Computed values

Formula, Space group, System, Theory, Remark, ⁹¹Zr isotropic hyperfine coupling constant [MHz]
monoclinic ZrO2, "P2_1/c, monoclinic", "(Y_Zr + Nb_Zr) complex, charge -1, spin 1/2, about C1 symmetry, nucleus: Zr with 7 O at 2.05 to 2.28 Å, 3.42 Å from the atom with the most spin", r2SCAN on HSE06 geometries, hardly checked against measurements for such a metal; the isotropic part is numerically unsure by about 3 MHz; the isotropic part lacks core polarization; in a test radical the isotropic part was over 25% off the all-electron value, -9.50
ordered Hf0.5Zr0.5O2, "Pc, monoclinic", "(Si_Hf + Sc_Hf) complex, polar orthorhombic phase, Hf and Zr in alternate (001) planes, charge 0, spin 1/2, about C1 symmetry, nucleus: Zr with 7 O at 2.04 to 2.34 Å, 3.53 Å from the atom with the most spin", HSE06, "a lower, rearranged state exists; the isotropic part is numerically unsure by about 3 MHz; the isotropic part lacks core polarization", 3.31